Computed values

[r²SCAN] NaAlSe₂(010) surface [C2/c, no. 15], 4.4-Å-thick slab: E_vac − E_CBM = 2.39 eV
[MEAM (force field)] Co₃Cu₄ [R3m, no. 160]: softest optical mode frequency at q = 0 (negative if unstable) = 51.95 1/cm
[PBEsol+D3] Zn₆S₅Se [P31m, no. 157], neutral v_Zn defect (site 2 of 3), supercell size: 36 atoms (remark: doubtful: the moment doesn't fit the electron count, so bands are partly filled on this k-mesh): total spin moment per cell = 1.246 μ_B, largest local spin magnetic moment μ_spin = 0.322 μ_B
[rSCAN] ZrOsAs [P31m, no. 157], Sb_As defect (next to 6 Os and 3 Zr), 1 out of 9 (remark: doubtful: the cells may differ in a second way, such as a distortion that only some of them made, so their differences needn't come from the stated change): average DOS within approximately ±0.4 eV of the Fermi level = 0.424 states/eV per atom
[GGA-PBEsol] Ti₃Pb [Cmcm, no. 63]: average DOS within approximately ±0.4 eV of the Fermi level = 1.232 states/eV per atom
[MS1] InAuZrTe3, (010) film, about 8 Å thick (on the ordered crystal's own axes), with Hg for the outermost In: work function = 5.19 eV
[evGW@r2SCAN] YScN₂ [C2/m, no. 12], neutral Y_Sc defect (site 2 of 2), supercell size: 32 atoms: calculated maximum bandgap in the neighbourhood of the Fermi energy = 0.616 eV, calculated electronic gap between occupied and empty levels = 0.616 eV
[GGA-PBEsol] ScAgAl [P-62c, no. 190]: volume = 18.2 Å³ per atom